Simulation summary

trigonal Mg₅CaP₄(112̄0) (space group P3̄m1), 8.4-Å-thick slab / DFT-r2SCAN / valence band maximum below the vacuum level: 4.55 eV